Calculated properties

With RPBE//r2SCAN+rVV10, we obtain for a full inhibitor layer of 1-hexene (bound by BuCHCH2 → C6H11* + ½ H2) on bare TiN(100) (1.78 nm² cell, 3.4 molecules per nm²) (remark: r2SCAN+rVV10 missed its lab check on layers' densities and losses; its electronic state is in doubt; the full layer is unfavourable at 200 °C and 100 Pa; this layer may not form) an average reaction energy per molecule of 1.09 eV.
Calculations on a full inhibitor layer of hexanethiol (bound by HexSH → C6H13S* + ½ H2) on Mo (110), bare (lateral cell area 1.54 nm², 5.9 molecules per square nanometre) with RPBE//r2SCAN+rVV10 (remark: r2SCAN+rVV10 missed its lab check on layers' densities and losses) yield an average reaction energy per molecule of -1.02 eV.
Calculations on a full inhibitor layer of butanethiol (bound by BuSH → C4H9S* + ½ H2) on Rh (111), bare (lateral cell area 0.99 nm², 7.0 molecules per square nanometre) with RPBE//r2SCAN+rVV10 (remark: r2SCAN+rVV10 missed its lab check on layers' densities and losses; its electronic state is in doubt) yield an average reaction energy per molecule of 0.06 eV.
Calculations on a full inhibitor layer of trimethoxy(propyl)silane (bound by Si(nPr)(OMe)3 → SiC6H15O3* + ½ H2) on bare TaN(100) (cubic, distorted) (lateral cell area 1.54 nm², 1.3 molecules per square nanometre) with RPBE//r2SCAN+rVV10 (remark: r2SCAN+rVV10 missed its lab check on layers' densities and losses; its electronic state is in doubt) yield an average reaction energy per molecule of 0.37 eV.